Computed values

beta-Si3N4, C_i, Cs-symmetric defect, net charge 0 by HSE06 at r2SCAN's lattice => C–N bond length at the defect 1.395 Å